OsSbS (P2₁/c, No. 14) | DFT (r2SCAN) | density: 10.21 g/cm^3 | decomposition energy (negative if stable): -56 meV atom⁻¹ | crystal binding energy relative to isolated atoms: 4.87 eV atom⁻¹ [lab value: density = 10.35 g/cm³ (arsenopyrite type, 298 K, X-ray density)]
CsAsTeO₆ (P6₃22, No. 182) | DFT (r2SCAN) | magnetization M: 0.00 μB per atom
Co₂B₂O₅ (P1̄, No. 2) | DFT (PBE) | formation energy from the elements: -1.57 eV atom⁻¹
Sr2Fe2O5 (Ima2) | DFT (PBE) | maximum local moment m_max: 3.52 Bohr magnetons | net magnetization: 0.00 T | energy advantage of parallel spin alignment over the best alternative arrangement: -268 meV per magnetic atom [lab value: Sr2Fe2O5 (Pnma): ordered moment = 4.5 μB (for Fe, 77 K)]
BaLaMgTaO6 (I-4) | hybrid DFT (HSE06) | atomic volume: 13.1 Å³/atom
NiTeO₄ (P2₁/c, No. 14) | DFT (r2SCAN) | density: 6.33 g/cm^3 | decomposition energy (negative if stable): -55 meV atom⁻¹ | crystal binding energy relative to isolated atoms: 4.17 eV atom⁻¹
C14 Os₂Ce | DFT (r2SCAN) | magnetization M: 0.00 μB per atom
Na₂S₃O₁₀ (C2, No. 5) | DFT (r2SCAN) | atomic volume: 17.1 Å³/atom
Ba2InO3Cl (P4/nmm) | DFT (r2SCAN) | density: 5.80 g/cm^3 | decomposition energy (negative if stable): -32 meV atom⁻¹ | crystal binding energy relative to isolated atoms: 4.91 eV atom⁻¹
MoFeF₆ (P4/m, No. 83) | r2SCAN+U | maximum local moment m_max: 4.06 Bohr magnetons | net magnetization: 0.00 T | energy advantage of parallel spin alignment over the best alternative arrangement: -102 meV per magnetic atom
Cr₃O₈ (P1̄, No. 2) | DFT (r2SCAN) | atomic volume: 13.7 Å³/atom
TlBF₄ (C2/c, No. 15) | r2SCAN+rVV10 | density: 5.62 g/cm^3 | crystal binding energy relative to isolated atoms: 4.88 eV atom⁻¹
HfNI (Pmmn, No. 59) | r2SCAN+rVV10 | formation energy from the elements: -1.68 eV atom⁻¹
olivine-type SnMg₂S₄ | r2SCANh | calculated Eg (direct): 3.35 eV | calculated energy gap including spin-orbit interaction: 3.33 eV | density: 3.22 g/cm^3 | decomposition energy (negative if stable): 5 meV atom⁻¹ [lab value: band gap = 2.05 eV (orthorhombic, approximate), density = 3.237 g/cm³ (orthorhombic, single crystal, calculated from X-ray cell)]
LuSr₂F₇ (I4mm, No. 107) | DFT (r2SCAN) | formation energy from the elements: -4.23 eV atom⁻¹
RhGdC₆ (P3̄m1, No. 164) | DFT (r2SCAN) (remark: the magnetic order is undecided) | magnetization M: 0.87 μB per atom